DFT results

Within DFT (r2SCAN), Ca4RuO6 (R-3c) (-2.4% uniaxial strain along [0001], other dimensions held) is found to have a largest on-site spin moment of 1.480 μB, a ΔE vs. the undeformed cell of 7.082 meV/atom and a stress along the uniaxial loading direction (positive for tension) of -7.237 GPa.